Computed values

Compound  Space group  System  Theory  Remark  Result  expt.
ZnCdCl₄  C2/m  +4.5% [010]/[001] shear strain  PBEsol+D3(BJ)  -  energy relative to the unstrained cell 3.132 meV/atom; shear stress 1.048 GPa  -
gallium nitride  P6₃/mmc  -  PBEsol  -  computed smallest direct gap 1.351 eV  GaN (2H, P63mc): band gap 3.4 eV
Mg₂Cd₂S₃Te  Pmmm  under 8 GPa pressure  r2SCAN  -  longest distance from Cd to its first shell of neighbours 2.810 Å; change in volume -8.702 %  -
AlIn₂Sb₂As  P3m1  -  PBEsol  without LO-TO splitting  highest zone-center phonon frequency 343 cm-1  -
Sn₂Ge₅Si  R3m  -  GFN1-xTB (tight binding)  -  volume 26 Å³/atom  -
Mo₃TaS₆Se₂  Pm  (001)-plane biaxial strain: +1%  PBE+D3(BJ)  -  energy relative to the unstrained cell 2.876 meV/atom; mean in-plane stress, positive in tension 2.450 GPa  -
ZnSe  P63mc  on the lattice of ZnS  HSE06@PBE  -  computed band gap 2.9 eV  unstrained ZnSe (F-43m): band gap 2.82 eV
AlInP₂  P4̄m2  (001)-plane biaxial strain: -1%  PBEsol+D3  -  computed smallest direct gap 1.338 eV  Al0.5In0.5P (alloy, F-43m): smallest direct gap 2.61 eV (film, 6e+17 carriers per cm³, p-type cladding layer in laser structure, photoreflectance)